Crystal & Symmetry & Case & Method & Remark & Result \\
\hline
ZrSiO4 & I41/amd & Mo substituting for Zr, 1 in 6 & BEEF-vdW & doubtful: it includes the strain energy of another functional's geometry & substitution energy 7.33 eV \\
Fe₂IrAl₃ (110) surface & P4/mmm, tetragonal & 8.2-Å-thick slab & MACE-MPA-0 (machine-learned potential) & - & surface energy σ 1.79 J/m² \\
CsHgTlCl₆ & P312, trigonal & Ga(Tl) center, on 1 of 6 sublattice sites & DFT-r2SCAN & - & a-axis lattice constant 6.823 Å; lattice parameter c 7.809 Å; average bond length at the dopant site (6 nearest neighbors) 2.385 Å; relative variation of the volume per atom -1.342 % \\
PdF2 & Pa-3 & Al substituting for Pd, 1 in 8 & rMS-RPBEl & - & electronic DOS in a window of about ±0.4 eV centered on the Fermi energy 0.725 states/eV per atom \\